Calculated properties

Formula	Symmetry	System	Functional	Remark	Result
VSnS<sub>4</sub>	Imma, orthorhombic	neutral v<sub>V</sub>, 36-site supercell	LDA	-	density of states within about 0.4 eV of the Fermi level 0.492 states/eV per atom; spin polarisation near the Fermi level 7.69 %; net spin moment of the cell 0.531 μB; largest spin moment on one atom 0.517 μB
β-silver aluminate	-	In<sub>Al</sub>, 1/8 substitution	HSE06	-	lattice constant a 5.527 Å; lattice constant b 7.023 Å; lattice constant c 5.463 Å; mean distance from the doped site to its 4 nearest neighbours 2.027 Å; change in volume per atom 3.160 %
Co<sub>2</sub>AgCu<sub>2</sub>Al<sub>5</sub>	Cm, monoclinic	neutral Cu<sub>i</sub>, 30-site supercell	TM	doubtful: the average over energy may be far from the value at the Fermi level itself, and can even change the other way	density of states within about 0.4 eV of the Fermi level 0.393 states/eV per atom
Ti<sub>5</sub>In<sub>2</sub>	C2/m, monoclinic	Cd<sub>In</sub>, 1/8 substitution	r2SCAN	-	substitution energy 0.7 eV